Computed values

* hydroxylated hexagonal La2O3(0001) at a coverage of 10.0 OH per nm², band of the Mo-O stretch of OH bonded to two La and Mo (one mode per cell) at the reacting site after the step O-H* + MoO2Cl2 → O-MoO2Cl* + HCl, computational cell 1.2 nm² in area: r²SCAN+rVV10 (remark: not checked against measurements; one of several forms of this termination; the product may have lower forms) IR intensity per cell with the field normal to the surface 1.0 km/mol
* NH2/H-terminated Si(100)-(2×1) (one of each per dimer, all NH2 on the same side of the dimer row), band of the Hf-N stretch of NH bonded to Hf and Si (one mode per cell) at the reacting site after the step N-H* + Hf(NEtMe)4 → N-Hf(NEtMe)3* + HNEtMe, computational cell 1.2 nm² in area: r²SCAN+rVV10 (remark: not checked against measurements; the product may have lower forms) IR intensity per cell with the field normal to the surface 3.2 km/mol
* α-cristobalite SiO2(101) with a single-silanol density of 4.9 nm⁻², band of the Hf-O stretch of OH bonded to Hf (mixed with the bend of OH bonded to Hf; the lower in wavenumber of 2 such; 2 modes per cell) at the reacting site before the step Hf-O-H* + ZrCl4 → Hf-O-ZrCl3* + HCl (earlier: HfCl4 binds at O-H and loses Cl as HCl, then H2O replaces the grafted group's Cl with OH, releasing HCl (three times)), computational cell 1.6 nm² in area: DFT-PBEsol (remark: not checked against measurements; rough, from few k-points) infrared intensity per cell, sum of the two in-plane polarizations 440 km/mol
* hydroxylated monoclinic HfO2(-111), with 2.3 terminal OH and 2.3 bridging OH per nm², band of the Hf-O stretch of OH bonded to Hf (one mode per cell) at the reacting site before the step O-H* + MoOCl4 → O-MoOCl3* + HCl, 1.3 nm² cell: DFT-PBEsol (remark: not checked against measurements; other bonds also changed, which the equation doesn't show; less sure, as it couples to atoms that were held; rough, from few k-points) infrared intensity per cell, sum of the two in-plane polarizations 26 km/mol
* hydroxyl-covered (0001) face of alpha-Al2O3 with 15.3 bridged OH groups/nm², band of the bend of OH bonded to two Al (the 3rd highest in wavenumber of 4 such; 2 modes per cell) at the reacting site before the step Ru(chd)(CO)3 → Ru(chd)(CO)2* + CO (chd = 1,3-cyclohexadiene), computational cell 1.4 nm² in area: DFT-PBEsol (remark: not checked against measurements; less sure, as it couples to atoms that were held; rough, from few k-points) infrared intensity per cell, sum of the two in-plane polarizations 240 km/mol
* amorphous InGaZnO4 with 6.9 OH per nm², band of the O-H stretch of hydrogen-bonded OH bonded to Ga and In (one mode per cell) at the reacting site before the step O-ZrCl3* + H2O → O-ZrCl2(OH)* + HCl (earlier: ZrCl4 binds at O-H and loses Cl as HCl), 1.2 nm² cell: DFT-PBEsol (remark: not checked against measurements; one small patch, and a learned potential made the glass; other bonds also changed, which the equation doesn't show) IR intensity per cell with the field normal to the surface 14 km/mol
* adsorbate-free Mo(110), band of the skeletal bend at N bonded to two C and two Mo (the higher in wavenumber of 2 such; one mode per cell) at the reacting site after the step NMe2* → MeN=CH2* + H* (earlier: NMe2 is adsorbed alone), computational cell 1.1 nm² in area: rev-vdW-DF2 (remark: not checked against measurements; the product may have lower forms) IR intensity per cell with the field normal to the surface 0.0 km/mol
* clean germanium (100) surface with p(2×2) dimer buckling, band of the umbrella of CH3 bonded to C (mixed with the wag of CH2 bonded to C and N; 4 modes per cell) at the reacting site after the step Hf(NEtMe)4 → Hf(NEtMe)3* + NEtMe*, computational cell 1.3 nm² in area: DFT-PBEsol (remark: not checked against measurements; another conformer than in r2SCAN+rVV10; the product may have lower forms; rough, from few k-points) infrared intensity per cell, sum of the two in-plane polarizations 110 km/mol